rhombohedral Ga2Al2BP5 [#160], ordered, space group R3m, 29% unlike pairs; DFT-HSE06; energy relative to the R3m order with 43% unlike pairs: 1.608 meV/atom
rhombohedral Zn2Hg2MgTe5 [#160], ordered, space group R3m, 21% unlike pairs; PET-OMat-S (machine-learned potential); energy relative to the R3m order with 43% unlike pairs: -0.123 meV/atom